First-principles data

We ran DFT (PBEsol) on the (100) surface of orthorhombic MgSiN₂ [Pna2₁] (5.3-Å-thick slab) and found that its E_vac − E_VBM is 4.89 eV.
We ran DFT-LDA on a nanosheet of Ga₃Se₂S and found that its E_vac − E_VBM is 6.04 eV.
We ran DFT (PBEsol) on the (112̄0) surface of CuPt-ordered In₀.₅Ga₀.₅As [R3m] (8.4-Å-thick slab) and found that its E_vac − E_VBM is 5.00 eV.
When the (112̄0) surface of hexagonal LiO [P6₃/mmc] (7.9-Å-thick slab) is calculated with DFT-LDA, the E_vac − E_VBM is 4.83 eV.
When a nanosheet of monoclinic Ga₃SeS₂ [C2/m] (2 layers thick) is calculated with PBEsol+D3, the E_vac − E_VBM is 5.73 eV.
We ran DFT (PBEsol) on the (112̄0) surface of rhombohedral CsLuS₂ [R3̄m] (4.0-Å-thick slab) and found that its E_vac − E_VBM is 4.77 eV.
When the (11-20) surface of delafossite CuGaO2 [R-3m] (4.5 Å film) is calculated with DFT (PBEsol), the E_vac − E_VBM is 4.79 eV.
We ran DFT (PBE) on the (100) surface of monoclinic ordered NaCl₀.₆I₀.₄ [C2/m] (18.4-Å-thick slab) and found that its E_vac − E_VBM is 6.57 eV.
When a nanosheet of monoclinic CuTe₂Cl [P2₁/c] (3 layers thick) is calculated with rev-vdW-DF2, the E_vac − E_VBM is 5.24 eV.
We ran revTPSS on the (112̄0) surface of ferroelectric LiNbO₃ [R3c] (10.3-Å-thick slab) and found that its E_vac − E_VBM is 6.93 eV.
We ran r2SCAN meta-GGA on a nanosheet of rhombohedral GeBi₂Te₄ [R3m] (1-layer slab) (remark: doubtful) and found that its E_vac − E_VBM is 4.78 eV.
We ran HSE06@PBE on a nanosheet of monoclinic HfSn₂S₆ [C2/m] (2 layers thick) and found that its E_vac − E_VBM is 7.17 eV.